adsorbed SiF3 on the Ru/Si-terminated (110) surface of CsCl-type RuSi | rev-vdW-DF2 | nearest surface Ru distance from adsorbate Si 2.39 Å | longest F–Si bond in the adsorbed species 1.62 Å
Si(CH3)2(OC(CF3)(CHC(CF3)(O)))* on Ru(0001) | rev-vdW-DF2 | nearest surface Ru distance from adsorbate Si 2.40 Å | nearest surface Ru distance from adsorbate H 2.01 Å | nearest surface Ru distance from adsorbate O 2.15 Å | nearest surface Ru distance from adsorbate C 2.11 Å | longest C–Si bond in the adsorbed species 1.91 Å | adsorbate Si–O bond length 1.82 Å